Calculated properties

DFT (r2SCAN) gives Al2B2P3As (space group P3m1) a ΔH_f of -0.24 eV/atom.
DFT (r2SCAN) gives Mg4NiRhPd2Sb4 (space group I222) (on the lattice of Mg4NiRhCo2Sb4) a DOS near E_F (about ±0.4 eV) of 0.457 states/eV per atom.